Calculations on CsMgRhCl6 [P312] with r2SCAN+rVV10 shifted to the HSE06 gap yield a refractive index at 589 nm (across c) of 1.83 and a refractive index at 589 nm (along c) of 1.80.
Calculations on Pd4Au5 [Immm] with r²SCAN yield a plasma frequency of 5.92 eV, a rms Fermi velocity of 7.43 ×10⁵ m/s, a resistivity times mean free path of 11.5 ×10⁻¹⁶ Ω m², a lowest plasma frequency of 5.79 eV, a highest plasma frequency of 6.11 eV and a resistivity times mean free path along best axis of 9.83 ×10⁻¹⁶ Ω m².
Calculations on Tl4PaSe4 [C2/m] with r2SCAN+rVV10 yield a formation energy of -0.88 eV/atom.
Calculations on BaNi2N4 [Cmmm] with r²SCAN yield an interband ε2 (3 eV) of 8.8 and an interband ε2 (5 eV) of 3.0.